Simulation summary

[r2SCAN+D3(BJ)-ATM] rhombohedral VCuN2 (space group R-3m): calculated energy gap = 0.00 eV
[HSE06] rhombohedral Zn4CsP3 (space group R-3m): calculated energy gap = 0.96 eV
[HSE06] rhombohedral AlScY2N4 (space group R3m): calculated energy gap = 1.22 eV
[r2SCAN] BaZnGa2Al (space group I-4m2), +1% uniaxial strain along [001]: calculated energy gap = 0.00 eV
[HSE06] monoclinic Cu2MgSiSeTe3 (space group Cm): calculated energy gap = 1.65 eV
[HSE06+D3(BJ)] tetragonal iron monosulfide (FeS) (space group P4/nmm), +2% uniaxial strain along [100], other dimensions held: calculated energy gap = 0.00 eV; vs observed: unstrained FeS (phase not stated): band gap 0.1 eV
[HSE06] In2Ga2N3As (space group Pmm2), on the lattice of In2Al2N3As: calculated energy gap = 0.00 eV
[LDA] orthorhombic VTiZr2As2 (space group Immm): calculated energy gap = 0.00 eV
[rSCAN] cubic GaCuPdIr (space group F-43m), +2% biaxial strain in the (001) plane, other dimensions held: calculated energy gap = 0.00 eV
[WC] orthorhombic NbTa2Si (space group Ama2), +1% biaxial strain in the (010) plane: calculated energy gap = 0.00 eV
[r2SCAN] monoclinic Al4GaInPd4 (space group C2/m), at 3 GPa: calculated energy gap = 0.00 eV
[LDA] trigonal Cd3Mg3Se5Te (space group P3m1), -2.4% uniaxial strain along [0001], other dimensions held: calculated energy gap = 0.46 eV